We ran DFT-r2SCAN on CaIn4 [Imma] and found that its reflectance (450 nm) is 78 %, its reflectance (550 nm) is 80 %, its reflectance (633 nm) is 82 % and its reflectance (650 nm) is 82 %.
When TiNb2Ge [Cmcm] is calculated with DFT-r2SCAN, the reflectance (450 nm) is 51 %, the reflectance (550 nm) is 55 %, the reflectance (633 nm) is 59 % and the reflectance (650 nm) is 60 %.
When Ti4CSe5 [#12] is calculated with DFT-r2SCAN, the reflectance (450 nm) is 32 %, the reflectance (550 nm) is 38 %, the reflectance (633 nm) is 46 % and the reflectance (650 nm) is 47 %.
When Mg3Ni2Sn2 [#166] is calculated with DFT-r2SCAN, the reflectance (450 nm) is 52 %, the reflectance (550 nm) is 56 %, the reflectance (633 nm) is 55 % and the reflectance (650 nm) is 56 %.
We ran DFT-r2SCAN on BaLaZn2 [#123] and found that its reflectance (450 nm) is 62 %, its reflectance (550 nm) is 62 %, its reflectance (633 nm) is 58 % and its reflectance (650 nm) is 58 %.
We ran DFT-r2SCAN on YScCuIn [#216] and found that its reflectance (450 nm) is 40 %, its reflectance (550 nm) is 40 %, its reflectance (633 nm) is 48 % and its reflectance (650 nm) is 50 %.
When Sc5NiPt4 [P4/mmm] is calculated with DFT-r2SCAN, the reflectance (450 nm) is 24 %, the reflectance (550 nm) is 49 %, the reflectance (633 nm) is 60 % and the reflectance (650 nm) is 62 %.
When Mg2In8Sn [C2/m] is calculated with DFT-r2SCAN, the reflectance (450 nm) is 85 %, the reflectance (550 nm) is 84 %, the reflectance (633 nm) is 85 % and the reflectance (650 nm) is 85 %.
When Sc6FeGe2 [#189] is calculated with DFT-r2SCAN, the reflectance (450 nm) is 44 %, the reflectance (550 nm) is 46 %, the reflectance (633 nm) is 44 % and the reflectance (650 nm) is 45 %.
When La2Pt3GaSn4 [#115] is calculated with DFT-r2SCAN, the reflectance (450 nm) is 50 %, the reflectance (550 nm) is 50 %, the reflectance (633 nm) is 53 % and the reflectance (650 nm) is 53 %.
When Sr2CuAu4Si3 [#115] is calculated with DFT-r2SCAN, the reflectance (450 nm) is 59 %, the reflectance (550 nm) is 53 %, the reflectance (633 nm) is 53 % and the reflectance (650 nm) is 53 %.
We ran r²SCAN+rVV10 on Au2InTe4 [#141] and found that its reflectance (450 nm) is 39 %, its reflectance (550 nm) is 49 %, its reflectance (633 nm) is 47 % and its reflectance (650 nm) is 46 %.